Q: What does r2SCAN meta-GGA give for a (11-20)-oriented surface of LuPtP in P-6m2 (6.1 Å film)?
A: The surface energy is 1.52 J m⁻².

Q: What does r²SCAN+SOC give for the point defect C_N (4-fold site) in Hf₄N₅ in I4/m (1 in 20)?
A: The density of states within about 0.4 eV of the Fermi energy is 0.167 states/eV per atom.

Q: What does MS-B86bl give for RuFeP₂ in Pmc2₁?
A: The volume is 12.2 A^3/atom.

Q: What does LAK give for KCd₄As₃ in R-3m?
A: The density of states within about 0.4 eV of the Fermi energy is 0.046 states/eV per atom.

Task: estimate the DFT-LDA result for a neutral Ru vacancy (next to 9 Al, 1 Ni and 4 Ru) in Ru3NiAl6 in Amm2 (30-atom cell).
Answer: density of states within about 0.4 eV of the Fermi energy 0.379 states/eV per atom

Task: estimate the r2SCAN meta-GGA result for the point defect V_Ba⁰ (site 2 of 3) in Ba₇Bi₃O₂ in I4/mmm (24-atom cell).
Answer: density of states within about 0.4 eV of the Fermi energy 0.028 states/eV per atom

Task: estimate the DFT (PBEsol) result for Zr₃IrRh₂Zn₃ in P-62m.
Answer: compression modulus 160 GPa

Q: What does HSE06 hybrid DFT give for the point defect W_V in fcc vanadium dihydride (1 in 16) (remark: doubtful: it includes the strain energy of another functional's geometry)?
A: The ΔE_sub is 1.68 eV.

Q: What does HSE06+D3(BJ) give for the point defect Ga_Sn in ZrSnSe₄ in P2₁/m (1 in 6)?
A: The computed widest band gap in the vicinity of the Fermi level is 1.003 eV and the computed ε(lowest unoccupied) − ε(highest occupied) is 0.000 eV.

Q: What does r2SCAN meta-GGA give for Al₄Te₃S in Pm-3m?
A: The compression modulus is 62 GPa.

Q: What does r2SCAN meta-GGA give for MgHg2STeSe in P1?
A: The modulus of rigidity (Hill average) is 14.91 GPa, the polycrystalline Young's modulus (Hill) is 40.49 GPa, the MgHg₂STe₂–MgHg₂SSe₂ mixing energy (Cm endmembers as reference) is -8.935 meV atom⁻¹, the Poisson's ratio (Voigt–Reuss–Hill average) is 0.357, the longitudinal wave velocity of the polycrystalline aggregate is 3.262 km s⁻¹ and the S-wave velocity of the polycrystalline material is 1.536 km s⁻¹.

Task: estimate the HSE06 hybrid DFT result for a (001) film of InSe (about 9 Å thick, with Al for the outermost In).
Answer: computed band gap Eg 0.00 eV

Q: What does HSEsol+SOC give for HfAgZn in P-6m2?
A: The density of states within about 0.2 eV of the Fermi energy is 0.452 states/eV per atom and the mean Fermi velocity ⟨vF⟩ is 5.804 10⁵ m/s.

Task: estimate the PET-OMat-S+D3(BJ) (machine-learned potential) result for an atomically thin sheet of magnesium iodide in R-3m (3 layers).
Answer: cleavage energy 0.22 J m⁻²

Q: What does r2SCAN meta-GGA give for Pb₆Se₅Te in P-3m1?
A: The computed widest band gap in the vicinity of the Fermi level is 0.732 eV and the computed ε(lowest unoccupied) − ε(highest occupied) is 0.732 eV.

Q: What does HSE06 hybrid DFT give for a (010)-oriented surface of Ba₄Bi₂S in C2/m (9.6 Å film)?
A: The computed band gap Eg is 0.45 eV.

Task: estimate the MACE-MPA-0 (machine-learned potential) result for a (11-20)-oriented surface of AlSnS₂ in R-3m (5.2 Å film).
Answer: surface energy 0.53 J m⁻²

Task: estimate the HSE06 hybrid DFT result for P substituting for Se (site 1 of 2) in CdSe in Pmmn (1 in 12) (remark: doubtful: it includes the strain energy of another functional's geometry).
Answer: ΔE_sub 2.58 eV

Task: estimate the HLE17 result for the point defect Y_Sc (site 2 of 2) in Sc₂InAl₂N₅ in I4mm (1 in 10) (remark: doubtful: the cells may differ in a second way, such as a distortion that only some of them made, so their differences needn't come from the stated change).
Answer: computed widest band gap in the vicinity of the Fermi level 1.296 eV and computed ε(lowest unoccupied) − ε(highest occupied) 1.296 eV

Task: estimate the HSE06 hybrid DFT result for the point defect V_Ag⁰ (site 2 of 2) in Ag₂CuInS₄ in I-4 (32-atom cell, from the pure elements) (remark: doubtful: it includes the strain energy of another functional's geometry).
Answer: E_f 2.05 eV

Q: What does vdW-DF-C09 give for a neutral Cr-on-Ni antisite (site 2 of 3) in CrRh2Ni5 in Pbam (32-atom cell)?
A: The density of states within about 0.4 eV of the Fermi energy is 1.436 states/eV per atom.

Task: estimate the r2SCAN meta-GGA result for a (100)-oriented surface of MgLaRhGe₂ in I-4m2 (12.5 Å film).
Answer: density of states within about 0.2 eV of the Fermi energy 0.527 states/eV per atom

Task: estimate the DFT-LDA result for the point defect Li_Si in zirconium silicate in I4₁/amd (1 in 6) (remark: doubtful: it includes the strain energy of another functional's geometry).
Answer: ΔE_sub 11.03 eV

Q: What does DFT (PBEsol) give for a neutral Pt-on-Co antisite (next to 6 Co and 6 Ni) in Co2PtNi3 in C2/m (36-atom cell, from the pure elements)?
A: The E_f is -0.33 eV.

Q: What does r2SCAN meta-GGA give for the (110) surface of UNi2Sn in Fm-3m (4.5 Å film)?
A: The magnetic moment per atom is 0.53 μB per atom.

Task: estimate the r2SCAN meta-GGA result for the point defect Mg_Ti in TiNi₂Cu in Pmmn (1 in 8).
Answer: density of states within about 0.4 eV of the Fermi energy 0.551 states/eV per atom

Q: What does r²SCAN-L give for Y₃AuZn₂ in P4/mmm?
A: The density of states within about 0.2 eV of the Fermi energy is 0.764 states/eV per atom.

Task: estimate the TM result for NaAlSe₂ in C2/m (remark: doubtful).
Answer: hole conductivity effective mass (directional harmonic mean) 1.659 mₑ

Task: estimate the DFT (PBEsol) result for a neutral Zn vacancy (site 3 of 5) in MgCd2Zn5O8 in Pm (32-atom cell, from the pure elements) (remark: doubtful).
Answer: E_f 5.84 eV

Task: estimate the MACE-MPA-0 (machine-learned potential) result for Co4NiCu in P3m1.
Answer: modulus of rigidity (Hill average) 82.15 GPa, polycrystalline Young's modulus (Hill) 215.2 GPa, elastic modulus C11 318.0 GPa, elastic modulus C12 155.2 GPa, elastic modulus C13 98.25 GPa and elastic modulus C33 355.6 GPa

Q: What does r2SCAN meta-GGA give for Sn₃Ge₂Si₂ in P1?
A: The lattice parameter along the a axis is 4.231 Å, the b lattice parameter is 9.462 Å and the c-axis lattice parameter is 10.36 Å.

Q: What does HISS+SOC give for a (11-20)-oriented surface of Ba₄SiGe in R-3m (13.9 Å film)?
A: The electron affinity (EA) is 2.36 eV.